Calculated properties

We ran r2SCAN on V_O–N complex near the a-HfO2/a-In3GaZn2O8 interface (within non-crystalline HfO2, 0.1 Å from interface no. 1) (remark: one site in one model; includes a wider rearrangement of the stack; the same calculation in HSE06 missed its lab check) and found that its thermodynamic transition level ε(+5/+4) relative to the valence band maximum of amorphous In3GaZn2O8 is 0.69 eV and its thermodynamic transition level ε(+5/+1) relative to the valence band maximum of amorphous In3GaZn2O8 is 0.65 eV.